Compound; System; Method; Remark; Result
Ti-site Pt at the interface of TiSi2(311) (C54 structure) with silicon (111); 1.3·10¹⁴ at./cm²; HSE06 hybrid DFT; "another sort of site lies lower; an idealized interface; the same calculation in r2SCAN failed its lab check"; electron Schottky barrier height shift, doped minus undoped 0.03 eV
WS2/GaS vdW heterojunction; -; r2SCAN+rVV10 with HSE06 band edges; this method failed a lab check: barrier for holes; VBO (GaS relative to WS2) -0.966 eV